Computed values

zinc monoxide (ZnO), O-site Br, chemical potentials referenced to the elemental phases
functional: DFT-HSE06
remark: not checked against measurements
formation energy ΔE_f with the Fermi level at the center of the bandgap: 1.74 eV
equilibrium charge state for a mid-gap Fermi level: 1 e
ΔE_f(q = +1) with the Fermi energy at the VBM: 0.46 eV

aluminium nitride (AlN), N vacancy defect, charge 0, spin 1/2, about Cs symmetry, nucleus: Al with 3 N at 1.89 to 1.93 Å, 3.12 Å from the atom with the most spin, mean of 3 alike
functional: DFT-HSE06
remark: the isotropic part lacks core polarization
a_iso(²⁷Al): 163 MHz
²⁷Al anisotropic hyperfine constant b (A∥ = a + 2b): 14.0 MHz